First-principles data

Q: What does hybrid DFT (HSE06) give for a neutral P-on-Ga antisite defect (P<sub>Ga</sub>) (site 3 of 3) in Al<sub>2</sub>Ga<sub>3</sub>N<sub>4</sub>P [Cm, monoclinic] (30-site supercell)?
A: The calculated largest energy gap near the Fermi level is 1.515 eV and the calculated gap between the highest occupied and lowest unoccupied levels is 1.515 eV.

Task: estimate the SevenNet-l3i5 (machine-learned potential) result for ZrTiAg [P4/nmm].
Answer: K<sub>0</sub> 114 GPa

Task: estimate the DFT (r2SCAN) result for MgHgZn2Te3Se [Cm].
Answer: formation energy -0.63 eV per atom

Q: What does DFT-PBEsol give for a neutral Mo-on-Bi antisite defect (Mo<sub>Bi</sub>) in BiMoF<sub>6</sub> [R-3, rhombohedral] (32-site supercell)?
A: The net μ<sub>spin</sub> per cell is 15 μ_B and the largest single-site spin moment (m<sub>max</sub>) is 2.000 μ_B.

Q: What does rMS-RPBEl give for ordered SrS<sub>0.2</sub>Se<sub>0.8</sub> [I4/mmm, tetragonal]?
A: The hole effective mass (harmonic mean over directions) is 0.502 m_e.

Task: estimate the DFT (r2SCAN) result for Sn<sub>3</sub>Pt<sub>2</sub>Sc<sub>3</sub> [P-62m, hexagonal].
Answer: a-axis length 7.442 angstrom, c lattice constant 3.404 angstrom, D<sub>calc</sub> 8.963 g/cc, mean distance to the closest neighbouring atom 2.841 angstrom and min. internuclear distance 2.835 angstrom

Q: What does DFT-PBEsol give for the (001) facet of MoGe<sub>2</sub>O<sub>6</sub> [C2/c, monoclinic] (film thickness 10.6 Å)?
A: The ionisation energy is 5.14 eV.

Task: estimate the DFT-PBEsol result for the (100) facet of ordered Sr<sub>0.5</sub>Ca<sub>0.5</sub>Te<sub>2</sub> [P4/nbm, tetragonal] (film thickness 10.3 Å).
Answer: ionisation energy 4.80 eV

Task: estimate the DFT-PBEsol result for the (101) surface of BeAg2I4 [I-42m] (16.7 Å film).
Answer: E<sub>surf</sub> 0.11 J/m²

Q: What does r²SCAN+D3(BJ) give for a neutral S-on-Te antisite defect (S<sub>Te</sub>) (site 2 of 3) in W<sub>2</sub>Nb<sub>2</sub>S<sub>5</sub>Te<sub>3</sub> [P3m1, trigonal] (36-atom host supercell, chemical potentials taken from the elemental phases)?
A: The E<sub>form</sub> is -1.53 eV.

Q: What does DFT (LDA) give for NbCrW2Os12 [P3m1]?
A: The calculated band gap E<sub>g</sub> is 0.00 eV.

Task: estimate the MS0 result for LaMg<sub>2</sub>As<sub>2</sub> [P-3m1, trigonal] (remark: doubtful: it includes the strain energy of another functional's geometry).
Answer: formation energy -1.01 eV per atom

Task: estimate the GAM result for a neutral missing Ge atom (v<sub>Ge</sub>) in Ti<sub>2</sub>GeN [R-3m, rhombohedral] (28-atom host supercell, chemical potentials taken from the elemental phases) (remark: doubtful: it includes the strain energy of another functional's geometry).
Answer: E<sub>form</sub> 2.56 eV

Task: estimate the DFT-PBEsol result for TiKO<sub>6</sub>I [P312, trigonal] (remark: doubtful).
Answer: hole effective mass (harmonic mean over directions) 5.221 m_e

Q: What does HISS give for the (010) facet of Ir<sub>5</sub>Ti [Cmmm, orthorhombic] (film thickness 11.6 Å)?
A: The mean density of states in a window of roughly ±0.2 eV centred on E<sub>F</sub> is 0.688 states/eV per atom.

Task: estimate the DFT (r2SCAN) result for Sc5GaTe4 [I4/m].
Answer: a-axis length 9.244 angstrom, c lattice constant 5.806 angstrom, D<sub>calc</sub> 5.388 g/cc, mean distance to the closest neighbouring atom 2.791 angstrom and min. internuclear distance 2.668 angstrom

Q: What does hybrid DFT (HSE06) give for a neutral Ta vacancy in CaTaGe [P4/nmm] (24-atom cell)?
A: The mean density of states in a window of roughly ±0.4 eV centred on E<sub>F</sub> is 0.497 states/eV per atom.

Q: What does r²SCAN+D3(BJ)-ATM give for KGaSe2 [C2/c]?
A: The calculated largest energy gap near the Fermi level is 2.904 eV and the calculated gap between the highest occupied and lowest unoccupied levels is 2.904 eV.

Task: estimate the hybrid DFT (HSE06) result for a Sb dopant on a Nb site (Sb<sub>Nb</sub>) in NbZr<sub>5</sub>CN<sub>5</sub> [P4/mmm, tetragonal] (1 out of 4).
Answer: substitution energy 5.61 eV

Task: estimate the B1WC result for a neutral missing Se atom (v<sub>Se</sub>) (site 4 of 5) in Zn<sub>6</sub>MgSe<sub>5</sub>Te<sub>2</sub> [R3m, rhombohedral] (42-site supercell).
Answer: calculated largest energy gap near the Fermi level 1.382 eV and calculated gap between the highest occupied and lowest unoccupied levels 1.382 eV

Task: estimate the hybrid DFT (HSE06) result for the (10-10) facet of PdTiSi [P-62m, hexagonal] (film thickness 9.2 Å).
Answer: work function 4.37 eV

Task: estimate the DFT (r2SCAN) result for GaZnAuTi [P-1, triclinic].
Answer: mean density of states in a window of roughly ±0.4 eV centred on E<sub>F</sub> 0.548 states/eV per atom, G<sub>H</sub> 59.75 GPa, E<sub>VRH</sub> 155.8 GPa, polycrystalline Poisson's ratio ν (Hill average) 0.304, speed of sound (longitudinal, polycrystalline) 4.582 km/s and transverse acoustic velocity v<sub>T</sub> in polycrystalline form 2.433 km/s

Q: What does hybrid DFT (HSE06) give for Al substituting for Ga in Ti3Zn2Ga [C2/m] (1 in 6)?
A: The substitution energy is 0.29 eV.

Task: estimate the DFT (r2SCAN) result for CoNiPt2 [P-1].
Answer: mean density of states in a window of roughly ±0.4 eV centred on E<sub>F</sub> 0.864 states/eV per atom, electron spin polarization in an energy window around E<sub>F</sub> -63.00 %, largest single-site spin moment (m<sub>max</sub>) 2.210 μ_B and enthalpy of mixing ΔH<sub>mix</sub> from the C2/m end members NiPt and CoPt -10.05 meV/atom